Compound; Case; Functional; Remark; Result
the aqueous equilibrium [Mn(OH)2(H2O)4]⁺ ⇌ [Mn(OH)3(H2O)3] + H⁺; -; LC-ωPBE-D3(BJ)/SMD//B3LYP-D4 with no outer waters and a literature proton hydration energy; "the same calculation in ωB97M-V/SMD missed its lab check; the method's mean absolute error on like measurements is 4.1 log units"; dissociation constant (pKa, 25 °C) 5.1
reaction [Ti(H3SiO4)(OH)3(H2O)2] ⇌ [TiO(H3SiO4)(OH)2]⁻ + 2 H2O + H⁺ in aqueous solution; ligand, in any protonation state: silicate; ωB97M-V/SMD//B3LYP-D4 with 12 explicit outer waters plus a DLPNO-CCSD(T) correction found without them; "the same calculation in ωB97M-V/SMD missed its lab check; the method's mean absolute error on like measurements is 1.9 log units"; dissociation constant (pKa, 25 °C) 0.9
the aqueous equilibrium C4H3O4⁻ ⇌ C4H2O4²⁻ + H⁺; ligand, in any protonation state: maleate; ωB97M-V/SMD//B3LYP-D4 with no outer waters and a literature proton hydration energy; "this method missed its lab check; the method's mean absolute error on like measurements is 3.0 log units"; "dissociation constant (pKa, 25 °C) 6.7; standard free energy of reaction (ΔG°_r, 25 °C) 38.1 kJ mol⁻¹"
aqueous equilibrium N2H6²⁺ ⇌ N2H5⁺ + H⁺; ligand, in any protonation state: hydrazine; ωB97M-V/C-PCM//B3LYP-D4 with no outer waters and a literature proton hydration energy; the same calculation in ωB97M-V/SMD missed its lab check; dissociation constant (pKa, 25 °C) -16.1